Simulation summary

compound	space group	method	result
MnAu4	C2/m	DFT (r2SCAN)	computed Eg (with SOC) 0.00 eV
Mg4Rh5Ge	P4/mmm	DFT (r2SCAN)	average Bader charge of Mg 1.59 e; average Bader charge of Rh -1.36 e; average Bader charge of Ge 0.46 e
Ni5Pt6Sb	Immm	DFT (r2SCAN)	atomic volume 13.9 Å^3/atom
potassium lead copper nitrite	Fmmm	r²SCAN+U	average Bader charge of K 0.92 e; average Bader charge of Pb 1.45 e; average Bader charge of Cu 1.07 e; average Bader charge of N 0.48 e; average Bader charge of O -0.60 e
cupric arsenate	P-1	DFT (r2SCAN)	me* (4° from [001]) 1.4 mₑ; electron effective mass at 26° from the normal to the bc plane 11 mₑ; effective mass of electrons at an angle of 32° to the crystallographic b axis 50 mₑ
LaAg3	P63/mmc	DFT (r2SCAN)	imaginary part of the interband dielectric function at 0.5 eV 21; imaginary part of the interband dielectric function at 0.75 eV 42; imaginary part of the interband dielectric function at 1 eV 55; imaginary part of the interband dielectric function at 1.25 eV 39; imaginary part of the interband dielectric function at 1.5 eV 27; imaginary part of the interband dielectric function at 2 eV 10
Sr2Ca3Pd2	C2/m	DFT (r2SCAN)	4d-projected local density of states at the Fermi level per eV per strontium atom 0.46; 3d-projected local density of states at the Fermi level per eV per calcium atom 0.30; 4d-projected local density of states at the Fermi level per eV per palladium atom 0.058
Lu3Ni5O12	Ia-3d	r²SCAN+U	ΔEf -1.99 eV/atom
CdFe2I6Cl2	P-3	r²SCAN+U+rVV10	in-plane (ab) hole effective mass 2.1 mₑ; hole effective mass along [001] 18 mₑ
Rb2MnSnI6	R-3	r²SCAN+U+rVV10	distance to the convex hull 40 meV atom⁻¹; ρ_calc 4.46 g cm⁻³; DFT+SOC formation energy -1.056 eV/atom
RhCuZnGa	F-43m	DFT (r2SCAN)	400–700 nm absorption cross section per volume of a sphere in water in the small-particle limit 31 μm²/μm³; 700–1350 nm absorption cross section per volume of a sphere in water in the small-particle limit 3.9 μm²/μm³
Sc3Ag2Ga3	Cmcm	DFT (r2SCAN)	nearest-neighbour Ga–Ga distance 2.46 Å; nearest-neighbour Ag–Ga distance 2.55 Å; nearest-neighbour Sc–Ga distance 2.83 Å
La6SiP2Se3	C2/m	r²SCAN+rVV10	stiffness matrix element C44 72.5 GPa; stiffness matrix element C55 35.2 GPa; stiffness matrix element C66 30.6 GPa; stiffness matrix element C15 20.0 GPa; stiffness matrix element C25 -10.3 GPa; stiffness matrix element C35 -7.8 GPa
TlAcO3	P21/m	hybrid DFT (HSE06)	computed VBM–CBM gap 2.42 eV
YBiCr2O6	R3	hybrid DFT (HSE06)	computed VBM–CBM gap 3.49 eV
NiAl2Cl8	C2/c	hybrid DFT (HSE06)	computed direct band gap 4.38 eV
C19H16BrP	P21	r²SCAN+rVV10	electron occupation of the 2p subshell per carbon atom 3.1; electron occupation of the 1s subshell per hydrogen atom 0.7; centre of gravity of the occupied H 1s states with respect to the top of the valence band -5.99 eV; electron occupation of the 3p subshell per phosphorus atom 3.1; centre of gravity of the occupied P 3p states with respect to the top of the valence band -3.36 eV; electron occupation of the 4p subshell per bromine atom 5.0
B2 nickel titanium	Pm-3m	DFT (r2SCAN)	imaginary part of the interband dielectric function at 0.5 eV 70; imaginary part of the interband dielectric function at 0.75 eV 25; imaginary part of the interband dielectric function at 1 eV 22; imaginary part of the interband dielectric function at 1.25 eV 15; imaginary part of the interband dielectric function at 1.5 eV 7.9; imaginary part of the interband dielectric function at 2 eV 5.1
Sr3MnSb2O9	P-3m1	r²SCAN+U	manganese electric field gradient (Vzz) -1.05 ×10²¹ V/m²; quadrupole asymmetry parameter for manganese 0.01; Mn NQCC (absolute value) 8.34 MHz; max. NQR freq. (Mn) 2.50 MHz; antimony electric field gradient (Vzz) 5.45 ×10²¹ V/m²; quadrupole asymmetry parameter for antimony 0.05
In2Cr3F8	P-1	r²SCAN+U+rVV10	average Bader charge of In 0.88 e; average Bader charge of Cr 1.54 e; average Bader charge of F -0.80 e
ZrTa3Ni2	Fmm2	DFT (r2SCAN)	4d-projected local density of states at the Fermi level per eV per zirconium atom 0.91; 5d-projected local density of states at the Fermi level per eV per tantalum atom 1.04; 3d-projected local density of states at the Fermi level per eV per nickel atom 0.42
HgCdS2	I-42d	r²SCAN+rVV10	rate of change of the band gap with pressure 28.5 meV/GPa; computed band gap volume deformation potential -1.78 eV; computed logarithmic volume derivative of the minimum direct bandgap -1.78 eV; bulk modulus under hydrostatic loading 62.6 GPa
LaCoZr2N4	Cmcm	DFT (r2SCAN)	logarithmic derivative of the magnetic moment with respect to volume 0.80; bulk modulus under hydrostatic loading 201 GPa
Ti4InC2Te	P-6m2	DFT (r2SCAN)	imaginary part of the interband dielectric function at 3 eV 13; imaginary part of the interband dielectric function at 5 eV 13